First-principles data

| compound | symmetry | case | experiment | theory | remark | conduction-band effective mass [m0] |
|---|---|---|---|---|---|---|
| rhombohedral Al3GaO6 | #146 | -1% (0001) biaxial strain | - | DFT-PBEsol | - | 0.39 |
| Zr3GeO8 | Cm | - | - | DFT-PBE | doubtful | 1.11 |
| orthorhombic PbCP2H5I3 | #38 | - | - | DFT-PBE | - | 0.29 |
| 3C-silicon carbide | #216 | - | electron mass = 0.32 m_e (3C, conductivity) | PBE+D4 | doubtful: the result may have an error that comes from the set-up or the analysis | 0.29 |
| monoclinic MgZnO2 | #6 | (010)-plane biaxial strain: +2%, cell clamped out of plane | - | DFT-PBE | - | 0.25 |
| orthorhombic GeSi3 | #25 | at 3 GPa | - | DFT-PBE | doubtful | 0.32 |
| hexagonal NaZnCO3F | #187 | at 6 GPa | - | DFT (LDA) | - | 0.44 |
| hexagonal titanium dioxide (TiO2) | #180 | - | TiO2 (anatase, I41/amd): electron mass = 1 m_e (approximate) | DFT-PBE | - | 1.20 |
| orthorhombic tin selenide | #62 | - | - | optB88-vdW | - | 0.15 |
| rhombohedral Sn2O3H2 | #148 | - | - | r²SCAN+D3(BJ) | doubtful: the cells may differ in a second way, such as a distortion that only some of them made, so their differences needn't come from the stated change | 0.34 |
| rhombohedral alumina (Al2O3) | #148 | - | - | DFT-PBE | - | 0.38 |
| monoclinic MgZnI4 | #10 | - | - | DFT (LDA) | - | 0.47 |
| monoclinic Pb6HgZnS8 | #10 | - | - | DFT-PBE | - | 0.24 |
| HfGeSi4N8 | R3m | - | - | GFN1-xTB (tight binding) | - | 1.31 |
| trigonal K2PdC2 | #164 | (10-10)-plane biaxial strain: -2.25%, cell clamped out of plane | - | WC | doubtful | 0.33 |
| tetragonal SrPbTi2O6 | #107 | same cell size and shape as BaSrTi2O6 | - | rev-vdW-DF2 | doubtful | 0.68 |
| ZnBi2SnO6 | R3 | - | - | DFT (LDA) | - | 1.05 |
| rock-salt strontium telluride | - | -1.6% (001) biaxial strain | - | DFT-PBEsol | doubtful | 0.32 |
| orthorhombic In2AlAs3 | #20 | - | - | DFT-r2SCAN | - | 0.06 |
| monoclinic Al6PAs5 | #6 | -4.5% (001) biaxial strain | - | DFT (LDA) | - | 0.30 |
| rhombohedral Al6MoO12 | #148 | +3.38% shear, axes [11-20] and [1-100] | - | DFT (LDA) | doubtful: the result may have an error that comes from the set-up or the analysis | 4.36 |
| HfPtS4 | P2/m | - | - | DFT (LDA) | - | 0.43 |
| monoclinic GaAlN2 | #8 | +1% uniaxial deformation along [010] | - | DFT-PBEsol | - | 0.25 |
| monoclinic Pb6SeTe5 | #10 | - | - | DFT-PBE | doubtful | 0.13 |